Simulation summary

Calculations on O2 on NH-terminated TiN(111), with 1 ML NH in the next-layer N sites (not dissociated, surface concentration 1.08E14 cm-2) with rev-vdW-DF2 (remark: an idealized termination; a bond of the surface opens) yield a shortest bond from adsorbate O to surface Ti of 1.85 Å.